First-principles data

PbBeGeO4 [I-4]
functional: r2SCAN
ε_elec from r2SCAN: 3.92

YScAl₂C₂O₂ [R3̄m]
functional: r2SCAN
ρ_calc: 4.07 g/cm³
energy relative to competing phases: 76 meV atom⁻¹
cohesive energy per atom: 6.36 eV per atom

intermetallic BaMg₂Au₄ [I4/mmm]
functional: r2SCAN
net magnetic moment μ: 0.00 μB/atom

AgInTe2 [I-42d]
functional: r2SCAN+rVV10
theoretical lowest direct bandgap: 0.56 eV
lab value: smallest direct gap 1.12 eV (300 K, absorption)

Ru2BeSi [Fm-3m]
functional: PBEsol
ωln: 22.3 meV
clean-limit London penetration depth: 29 nm
clean-limit coherence length: 1176 nm
λ × mean-squared phonon energy: 301 meV²

L12 TiAl3 [Pm-3m]
functional: r2SCAN
formation enthalpy: -0.41 eV per atom
lab value: TiAl3 (I4/mmm): formation enthalpy -35 kcal/mol (298 K)

NaSbTe₂ [Fdd2]
functional: HSE06
V/N: 32.7 Å³/atom

Sr5LaAlSi5 [Amm2]
functional: r2SCAN
ρ_calc: 3.66 g/cm³
energy relative to competing phases: 35 meV atom⁻¹
cohesive energy per atom: 3.86 eV per atom
DOS(EF): 0.28 per eV per atom

Na₄Mg₅Se₅Cl₄ [Pmn2₁]
functional: r2SCAN
ρ_calc: 2.64 g/cm³
energy relative to competing phases: 48 meV atom⁻¹
cohesive energy per atom: 3.41 eV per atom

α-HfNI
functional: r2SCAN+D4
ρ_calc: 7.32 g/cm³

K₂NaB₃O₆ [C2/c]
functional: r2SCAN
V/N: 13.0 Å³/atom

cerium chromium fluoride (CeCrF₆) [R3̄]
functional: r2SCAN+U
ρ_calc: 5.49 g/cm³
energy relative to competing phases: 57 meV atom⁻¹

florenskyite (TiFeP)
functional: r2SCAN
formation enthalpy: -0.99 eV per atom

lithium yttrium silver sulfide (LiY₂AgS₄) [P2/m], element: Ag
functional: PBEsol, harmonic
lowest Γ-point optical phonon frequency (PBEsol, negative if imaginary): -15 1/cm
highest Γ-point phonon frequency without LO-TO splitting (PBEsol): 293 1/cm
minimum phonon wavenumber over wave vectors that double the unit cell (DFT-PBEsol, negative when imaginary): -32 1/cm
PBEsol minimum phonon frequency ω_min (negative if imaginary, otherwise set to 0): -32 1/cm
highest phonon frequency calculated with PBEsol: 336 1/cm

intermetallic RuGa₂Sn [P4₂/mnm]
functional: r2SCAN
RMS Fermi velocity vF,rms: 1.85 10⁵ m/s

pyrochlore WO₃
functional: r2SCAN
ε∞: 5.34
lowest optical phonon frequency: -174 1/cm
maximum zone-center phonon frequency with LO-TO splitting: 986 1/cm
largest principal refractive index: 2.31
largest principal Born effective charge of W: 15.69 e
lab value: WO3 (P21/c): electronic permittivity 5 (300 K)

ZnGa2Se4 [C2/m]
functional: a calculation of effective masses (r2SCAN on HSE06+D3's structure, without spin-orbit coupling)
minimum eigenvalue of the hole effective-mass tensor: 0.29 m0
largest principal effective mass of holes: 2.72 m0
energy separation to the next band at the valence band maximum: 0.20 eV
smallest splitting between the lowest and next conduction bands near the conduction band minimum: 0.00 eV
minimum splitting between the top two valence bands near the VBM: 0.00 eV

glaserite-type K₃ScV₂O₈
functional: r2SCAN
ε(0): 12.5

titanium phosphide (TiP) [P6₃/mmc]
functional: PBEsol
lowest principal resistivity ρ_min at room temperature (phonon scattering only): 20.28 μΩ cm
resistivity anisotropy ρ_max/ρ_min: 1.75
phonon-limited electrical resistivity at 77 K from the Ziman formula: 2.67 μΩ cm
temperature coefficient of the phonon-limited resistivity at room temperature: 0.40 % per K
Drude relaxation time at room temperature: 11.3 fs
plasma frequency (PBEsol): 3.91 eV

antiperovskite La₃InO [Pm3̄m]
functional: r2SCAN
ρ_calc: 6.91 g/cm³
energy relative to competing phases: -64 meV atom⁻¹
cohesive energy per atom: 5.00 eV per atom
DOS(EF): 0.53 per eV per atom

strontium palladium phosphide (SrPd₂P₄) [I4/mmm]
functional: r2SCAN
net magnetic moment μ: 0.00 μB/atom

indium aluminum sulfide (InAlS₃) [Cc]
functional: HSE06+D3
theoretical lowest direct bandgap: 3.02 eV
ρ_calc: 3.48 g/cm³
energy relative to competing phases: 63 meV atom⁻¹

LiAsTe₂ [R3̄m]
functional: HSE06
theoretical energy gap: 1.23 eV

strontium cadmium oxide (SrCdO₂) [P3₁21]
functional: r2SCAN
ρ_calc: 5.38 g/cm³
cohesive energy per atom: 4.15 eV per atom